| formula | symmetry | case | method | remark | specific surface energy [J/m²] |
|---|---|---|---|---|---|
| Cu8As(110) surface | I4/mmm, tetragonal | 10.8 Å film | SCAN+rVV10 | doubtful: it includes the strain energy of another functional's geometry | 2.0 |
| MgPt2In(100) surface | I4/mmm, tetragonal | 10.4 Å film | r²SCAN+rVV10 | - | 1.5 |
| IrNi3(110) surface | P4/mmm, tetragonal | 11.0 Å film | rev-vdW-DF2+SOC | doubtful: it includes the strain energy of another functional's geometry | 2.6 |
| Pt2Sn3(10-11) surface | R-3c, rhombohedral | 11.1 Å film | HSE06 | doubtful: it includes the strain energy of another functional's geometry | 1.0 |
| MgHg3ZnTe5(11-20) surface | R3m, rhombohedral | 4.5 Å film | WC | doubtful: it includes the strain energy of another functional's geometry | 0.2 |
| RbGeO6I(11-20) surface | P312, trigonal | 7.6 Å film | LDA | doubtful: it includes the strain energy of another functional's geometry | 1.1 |
| Ta3S4(0001) surface | P6_3/m, hexagonal | 5.0 Å film | r²SCAN | - | 1.1 |
| BaPdGe2 | R-3m | (11-20) surface, 4.3 Å film | HSE03+SOC | doubtful: it includes the strain energy of another functional's geometry | 0.7 |
| Ruddlesden-Popper Sr3Fe2O6 | I4/mmm | (101) surface, 3.7 Å film | AM05 | not the ground state; doubtful: it includes the strain energy of another functional's geometry | 0.8 |
| Pt8Al(100) surface | I4/mmm, tetragonal | 16.5 Å film | HSEsol | doubtful: it includes the strain energy of another functional's geometry | 2.5 |
| Sr3ZnIn(001) surface | Cmcm, orthorhombic | 8.5 Å film | PET-MAD-S 1.6 (machine-learned potential) | - | 0.5 |
| TiTaNi2Si2(010) surface | Amm2, orthorhombic | 7.9 Å film | HSE06 | doubtful: it includes the strain energy of another functional's geometry | 2.1 |
| Ta5Ga3(100) surface | I4/mcm, tetragonal | 10.2 Å film | HSE06 | doubtful: it includes the strain energy of another functional's geometry | 2.9 |
| B5P2AsSb2(010) surface | Imm2, orthorhombic | 5.1 Å film | r²SCAN+SOC | doubtful: it includes the strain energy of another functional's geometry | 1.5 |
| TiAuAl(11-20) surface | P6_3/mmc, hexagonal | 4.4 Å film | r²SCAN+D3(BJ)+SOC | doubtful: it includes the strain energy of another functional's geometry | 1.9 |
| Hf2RuZn(110) surface | P4/mmm, tetragonal | 9.1 Å film | r²SCAN | - | 1.9 |